First-principles data

Within r²SCAN, Co interstitial in a-Hf₂Si₂O₅N₂ (in the +1 charge state, mean over the most stable site of each cell) (remark: this method missed its lab check; a learned potential made the glass) is found to have a separation of the cobalt atom from its closest neighbor of 2.00 angstrom.

Be on Hf's site in monoclinic HfO2 (P21/c) (charge -1, spin 1/2, about C1 symmetry, nucleus: Hf with 7 O at 2.03 to 2.24 Å, 2.24 Å from the atom with the most spin) was studied in HSE (remark: this charge is never the stable one), where its ∫(ρ↑ − ρ↓) dV over the atom's Voronoi cell equals -0.006 electrons, its p contribution to the site's PAW-sphere spin magnetisation equals -0.001 electrons and its d contribution to the site's PAW-sphere spin magnetisation equals -0.005 electrons.

Within HSE06 on r²SCAN geometries, an O atom (bonded to 2 In and 2 Ga; 2.46 Å from the defect) at interstitial H (charge -1; as H on metal; nearest metals Ga at 1.9 Å, Ga at 2.0 Å, In at 2.0 Å, Zn at 2.6 Å and In at 3.3 Å) in a-InGaZnO (In:Ga:Zn = 2:3:1) (remark: such values missed their lab check; a learned potential made the glass; usually not the lowest form at this charge) is found to have a NQCC C_Q for ¹⁷O of -3.43 MHz.

The V_O–S_O pair in monoclinic gallia (on O bonded to 3 Ga at 1.91 Å on average and O bonded to 3 Ga at 1.91 Å on average, magnetization 1 μB per cell at charge +1 and 0 μB per cell at charge 0, not the lowest-energy form at charge 0) was studied in DD-r²SCAN (remark: one charge is never the lowest (negative U); such values missed their lab check), where its vertical photoluminescence energy for electron capture at charge +1 equals 0.41 eV and its vertical photoionisation energy for electron release from charge state 0 equals 3.61 eV.